Calculations on the reaction Si2Cl6 → SiCl3* + SiCl3* on pristine TiN(100) (A = 1.16 nm² per cell) with r2SCAN+rVV10 yield a zero-point energy of the transition state less that of the separated reactants of -0.05 eV.
Calculations on the reaction O-H* + Co(iPr-amd)2 → O-Co(iPr-amd)* + HiPr-amd (Co(iPr-amd)2 = bis(N,N'-diisopropylacetamidinato)cobalt) on methylated a-SiO2 representing SiOCH, with surface densities of 2.8 nm⁻² for Si-CH3 and 1.4 nm⁻² for OH (A = 1.45 nm² per cell) with r2SCAN+rVV10 (remark: one patch of a glass that a learned potential made; the slab may have a lower form) yield a zero-point energy of the transition state less that of the separated reactants of 0.01 eV.
With r2SCAN+rVV10, we obtain for the reaction O-H* + MoO2(acac)2 → O-MoO2(acac)* + Hacac (MoO2(acac)2 = bis(acetylacetonato)dioxomolybdenum) on Cu2O(100) surface bearing 5.6 bridging OH groups per nm², representing the native oxide of copper (A = 1.43 nm² per cell) (remark: crowded by its periodic images; the saddle covers only part of the step) a zero-point energy of the transition state less that of the separated reactants of 0.04 eV.
Calculations on the reaction O-H* + Ru(EtCp)2 → O-Ru(EtCp)* + EtCpH (Ru(EtCp)2 = bis(ethylcyclopentadienyl)ruthenium) on GaN(0001) with 3/4 ML OH and 1/4 ML H2O on the top-layer Ga atoms (A = 1.05 nm² per cell) with r2SCAN+rVV10 (remark: the polar slab has an unscreened field; the slab has a lower form) yield a zero-point energy of the transition state less that of the separated reactants of 0.04 eV.